At the DFT-HSE06 level, nitrogen substituting for oxygen in amorphous InGaZnO₄ (on O site, pre-defect bond distances to Ga/Zn/In = 1.89/2.02/2.18 Å) (remark: a learned potential made the glass; not checked against measurements, and a related check on crystals missed; a single hole may be bound too weakly; one site in one model) shows an effective correlation energy U of 0.44 eV.